Calculated properties

Formula & Space group & Case & Functional & Remark & Result \\
\hline
InCrO4F(20-1) surface & C2/m & terminated by O over F, from the bulk band edges & r²SCAN & - & ionization potential (IP) 8.44 eV \\
KH & Fm-3m & (110) surface, ending in half a plane of KH over KH & r²SCAN & - & surface formation energy 0.27 J/m² \\
calcite-type ScBO3 & R-3c & N on O's site & r²SCAN with HSE06 band edges & further charges may be stable & triple donor level (+3/+2) above Ev 1.44 eV; triple donor level (+3/+2) below Ec 4.86 eV; transition level (+2/0) above Ev 1.60 eV; transition level (+2/0) below Ec 4.69 eV; acceptor level (0/-1) above Ev 2.85 eV; acceptor level (0/-1) below Ec 3.45 eV \\
Na2CuV2O4F6·2H2O & P21/c & (001) surface, ending in H over H and O & r²SCAN & - & surface formation energy 0.27 J/m² \\
3R-tungsten(IV) selenide & - & H_i center & r²SCAN+rVV10 with HSE06 band edges & - & free-to-bound emission linewidth at 300 K (hole capture in charge state 0) 0.17 eV \\
MnTa2S6 & P-1 & - & HSE & - & computed monolayer energy gap 1.05 eV \\
rhenium dioxytrifluoride (ReO2F3) & P2_1/c & (001) surface plane, terminated by O over O and F, from the bulk band edges & HSE & - & ionization potential (IP) 10.20 eV \\
ZnSeO3 & Pnma & C on O's site, site 8d at 0.19 0.08 0.37 & r²SCAN with HSE06 band edges & further charges may be stable & number of unpaired spins in charge state +4 0.00; number of unpaired spins in charge state +2 0.00; number of unpaired spins in charge state 0 0.00; number of unpaired spins in charge state -1 1; number of unpaired spins in charge state -2 0.00 \\